BaHgPH in P4/nmm by HSE06 hybrid DFT → ΔE<sub>f</sub> -0.50 eV/atom